WVSi$_2$C$_4$ (#156) by PET-OMAD-S (machine-learned potential) → lowest Γ-point phonon frequency excluding acoustic modes (imaginary reported as negative) 82.49 cm⁻¹
AlCo$_5$Si$_4$ (#123) by PET-OMat-S (machine-learned potential) → lowest Γ-point phonon frequency excluding acoustic modes (imaginary reported as negative) 79.31 cm⁻¹
LiCa2AgP2 (P-6m2) by SevenNet-0 (machine-learned potential) → lowest Γ-point phonon frequency excluding acoustic modes (imaginary reported as negative) 27.00 cm⁻¹
La$_2$S$_2$Se (#166) by rev-vdW-DF2 → lowest Γ-point phonon frequency excluding acoustic modes (imaginary reported as negative) 52.23 cm⁻¹
C10H6N4O4 (Fmmm), at 1 GPa by PET-MAD-S 1.6+D3(BJ) (machine-learned potential) → lowest Γ-point phonon frequency excluding acoustic modes (imaginary reported as negative) 94.40 cm⁻¹
Sr$_4$N$_2$FCl (#166) by PET-MAD-S 1.6 (machine-learned potential) → lowest Γ-point phonon frequency excluding acoustic modes (imaginary reported as negative) 44.46 cm⁻¹
TmKSe$_2$ (#166) by SevenNet-l3i5 (machine-learned potential) → lowest Γ-point phonon frequency excluding acoustic modes (imaginary reported as negative) 81.64 cm⁻¹
Zr3Fe2Au (P4/mmm) by EAM (force field) → lowest Γ-point phonon frequency excluding acoustic modes (imaginary reported as negative) 65.10 cm⁻¹
NbAl$_3$O$_7$ (#62) by DFT-r2SCAN → lowest Γ-point phonon frequency excluding acoustic modes (imaginary reported as negative) -43.86 cm⁻¹, one-third of the trace of the high-frequency dielectric tensor 3.424, directionally averaged long-wavelength refractive index 1.850
BiYbO$_2$ (#166) by MACE-MPA-0 (machine-learned potential) → lowest Γ-point phonon frequency excluding acoustic modes (imaginary reported as negative) -30.17 cm⁻¹
ZnIn5 (Cmmm) by DFT-PBEsol → lowest Γ-point phonon frequency excluding acoustic modes (imaginary reported as negative) 29.94 cm⁻¹
TiKRbCl$_6$ (#82) by PET-OMAD-S+D3(BJ) (machine-learned potential) → lowest Γ-point phonon frequency excluding acoustic modes (imaginary reported as negative) 34.62 cm⁻¹